Computed values

[DFT (PBEsol)] MoAl5 [P6322, hexagonal], Si_Al (site 2 of 3), 1-in-30 replacement: substitution energy = 0.38 eV
[PET-OMat-S (machine-learned potential)] In2GaAlN4 [Pm, monoclinic], V_N⁰ (site 3 of 4), relative to the pure elements, supercell of 32 atoms: defect formation energy = 1.96 eV
[DFT-LDA] MgZnO2(11-20) surface [P3m1, trigonal], 6.5 Å thick layer: IP = 6.07 eV
[vdW-DF-cx] zhangpeishanite (BaFCl), (1 0 0) surface, 6.6 Å thick layer (remark: doubtful: it includes the strain energy of another functional's geometry): specific surface energy = 0.66 J m⁻²
[DFT (PBE)] CaGe [Cmcm, orthorhombic]: computed Eg = 0.00 eV
[r2SCAN meta-GGA] TbLaTe6 [Amm2], sheet, 2 layers (remark: not the ground state): largest atomic spin magnetic moment = 5.957 μB
[DFT (PBE)] LiBC5 [Amm2], (010) surface, 11.5 Å film: electron affinity (EA) = 4.96 eV
[DFT-LDA] Sc3BTl [Pm-3m, cubic] (remark: doubtful): DOS within ~0.4 eV of EF = 0.808 states/eV per atom